Formula & Symmetry & Theory & E$_{form}$ [eV/atom] \\
\hline
potassium pentafluoromanganate(III) & C2/c & r²SCAN+U+rVV10 & -3.00 \\